monoclinic ZnSnSbAs (space group Cc)
functional: HSE06 + SOC
intrinsic Seebeck coefficient at room temperature: -456 μV K⁻¹
intrinsic Seebeck coefficient at 600 K: -261 μV K⁻¹
intrinsic Seebeck coefficient at 900 K: -194 μV K⁻¹